Computed values

Q: What does GGA-PBE give for TiGeO4 (space group Cmmm, no. 65)?
A: The volume is 10.3 Å³/atom.

Task: estimate the GGA-PBEsol result for 2H-CuScO2 (space group P63/mmc) (-2% biaxial strain in the (0001) plane) (remark: doubtful).
Answer: strain perpendicular to the (0001) plane 1.133 %

Task: estimate the PET-OMat-S (machine-learned potential) result for MgMnSeTe (space group Pm, no. 6).
Answer: volume 23.1 Å³/atom

Q: What does GGA-PBEsol give for PtAuIn4 (space group R-3m, no. 166) (+1.5% biaxial strain in the (0001) plane)?
A: The volume is 22.6 Å³/atom.

Task: estimate the GGA-PBE result for LuInGa2O6 (space group P-3m1, no. 164) (remark: doubtful: it includes the strain energy of another functional's geometry).
Answer: E_f -2.14 eV/atom

Q: What does GGA-PBE give for VFe (space group Cmmm, no. 65) (on the lattice of MoFe)?
A: The D(E) averaged from about 0.4 eV below to about 0.4 eV above EF is 1.044 states/eV per atom and the maximum local spin moment is 2.180 μB.
When unstrained VFe (Pm-3m) is measured, the ordered moment is 0.9 μB (for Fe, ordered alloy, sublattice average, slight atomic disorder, neutron diffraction).

Q: What does rev-vdW-DF2 give for GeBi2Sb2Te7 (space group P3m1, no. 156) (+2% biaxial strain in the (0001) plane, other dimensions held)?
A: The average distance from each atom to its closest neighbor is 3.083 Å, the min. Sb–1NN distance is 3.057 Å and the d_max from Sb to its first coordination shell is 3.232 Å.

Q: What does HSE06@PBE give for tetragonal perovskite NaTaO3?
A: The calculated band gap is 4.13 eV.
As measured, NaTaO3 (orthorhombic, Pnma) has a band gap of 4.1 eV (direct).